DFT (r2SCAN) gives Fe4Co6MnPd5 (#2) a calculated E_g of 0.00 eV.

hybrid DFT (HSE06) gives ordered Mg0.5Hg0.25Zn0.25S (#121) (shear strain of +0.75% between the [100] and [001] directions) a calculated E_g of 2.81 eV.

hybrid DFT (HSE06) predicts that Sn2ZrO4 (#135) (at the lattice parameters of Sn2TiO4) has a calculated E_g of 2.14 eV.

DFT (r2SCAN) gives RbTaP2O8 (#12) (uniaxial [001] strain of +0.5%) a calculated E_g of 3.90 eV.

M06-SX gives ordered Pd5AuSe0.5S0.5 (#139) (uniaxial [001] strain of +2%) a calculated E_g of 0.00 eV.

PBE0 predicts that HgGa2SSe3 (#1) has a calculated E_g of 2.64 eV.

PBE0-1/3 predicts that H4CdO2F2 (C2/m) (on the lattice of H4NiO2F2) has a calculated E_g of 7.73 eV.

hybrid DFT (HSE06) gives CrMoN2 (#8) a calculated E_g of 0.00 eV.

HSE12 gives ordered GeSe0.25Te0.75 (#8) (-1.2% (001) biaxial strain) a calculated E_g of 0.81 eV.

DFT-PBEsol predicts that Ir2As5O12 (#12) has a calculated E_g of 0.00 eV.

DFT (r2SCAN) gives CGeSi3 (Imm2) a calculated E_g of 0.00 eV.

mBEEF predicts that Be2F3I (#8) (uniaxial strain ∥ [010]: +1.5%, transverse dimensions constant) has a calculated E_g of 5.51 eV.

revTPSS predicts that ordered Nb0.8Ta0.2C (#87) has a calculated E_g of 0.00 eV.

DFT (r2SCAN) gives Mg5Zn (#38) (+1% (100) biaxial strain) a calculated E_g of 0.00 eV.

hybrid DFT (HSE06) predicts that Sc2NiVO6 (#146) has a calculated E_g of 0.00 eV.

HSE06+D3(BJ) predicts that α-O (C2/m) (-3% biaxial strain in the (100) plane) has a calculated E_g of 4.00 eV.

DFT (LDA) predicts that Ca2ZrS2Se2 (#139) has a calculated E_g of 0.00 eV.

hybrid DFT (HSE06) predicts that Hg2PbBi5 (Cm) has a calculated E_g of 0.00 eV.

vdW-DF predicts that Zr8Co2N (C2/m) (+2.4% uniaxial strain along [010], other dimensions held) has a calculated E_g of 0.00 eV.

DFT (LDA) predicts that CrB-type MoB (+1% (100) biaxial strain) has a calculated E_g of 0.00 eV. As measured, unstrained MoB (β, Cmcm) has a band gap of 0 eV (metallic, no gap).

DFT-PBEsol predicts that Pd3Ni3Ag2AuSn6 (#146) (+1% (10-10) biaxial strain) has a calculated E_g of 0.00 eV.

DFT-PBEsol gives V2GaS4 (#141) (uniaxial [110] strain of -2%) a calculated E_g of 0.00 eV.

HSEsol predicts that AlB2As3 (#186) has a calculated E_g of 0.79 eV.

rMS-RPBEl predicts that AgNi3Al4 (#123) has a calculated E_g of 0.00 eV.